Calculated properties

| compound | case | theory | remark | transition level above valence band of 4H-SiC (+2/0) [eV] |
|---|---|---|---|---|
| interstitial C near the interface of SiO2 on 4H-SiC(11-20) | 0.9 Å into the amorphous SiO2 from interface 1, bonded to 1 C + 1 O at charge +2, bonded to 1 O at charge -2 | HISS | one site in one model; includes a wider rearrangement of the stack; the defect moves or rebonds away from this site; the same calculation in HSE06 missed its lab check | 0.65 |